crystal & symmetry & system & functional & mean density of states in a window of roughly ±0.4 eV centred on E$_{F}$ [states/eV per atom] \\
\hline
Hf$_{3}$Te$_{2}$ & I4/mmm & K-for-Hf substitution ($\mathrm{K_{Hf}}$) (13-fold site), 1 of 15 replaced & rVV10 & 0.564 \\